Simulation summary

CH3C(CH3)NH/Mo(110); detailed balance with unit sticking on optB88-vdW//rev-vdW-DF2 (remark: the same calculation in rev-vdW-DF2 missed its lab check on binding energies); log10 of the desorption rate constant in s⁻¹ (200 °C): -3.7; log10 of the desorption rate constant in s⁻¹ (300 °C): 0.1; log10 of the desorption rate constant in s⁻¹ (400 °C): 2.8
reactant complex (RC) of the protolysis Al(CH3)2Cl(g) + HCOOH(g) → Al(HCOO)(CH3)2(g) + HCl(g), spin singlet; r²SCAN-D4//ωB97X-D3(BJ) (remark: not checked against measurements); enthalpy at 298 K relative to the separated reactants: -118.5 kJ/mol
single-silanol-terminated (101) surface of α-cristobalite SiO2 with a hydroxyl density of 4.9 nm⁻², etch step (*O)3TiF + HF(g) → (*O)2TiF2···*OH (HF adding across the Ti-O back bond; Ti in place of the reacting Si atom), in-plane cell area of 1.63 nm²; HSE06-D3(BJ)//r²SCAN+rVV10 (remark: r2SCAN+rVV10 missed its lab check on barriers); activation barrier (from the adsorbed state): 0.35 eV; transition-state energy (relative to the separated reactants): 0.00 eV; reverse barrier: 0.43 eV; overall barrier (largest rise from any state to a later one): 0.35 eV
interstitial H in amorphous In-Ga-Zn-O with an In:Ga:Zn atomic ratio of 2:1:2, structure 3, 161 atoms per cell; HSE06 (relaxed in HSE06) + transition-state theory with r²SCAN prefactors (remark: a learned potential made the glass; the activation energy is too high, to judge by measurements); log10 of the defect's diffusivity in cm²/s (charge +1, at 100 °C): -15.4; log10 of the defect's diffusivity in cm²/s (charge +1, at 200 °C): -12.6; log10 of the defect's diffusivity in cm²/s (charge +1, at 300 °C): -10.8; log10 of the defect's diffusivity in cm²/s (charge +1, at 400 °C): -9.6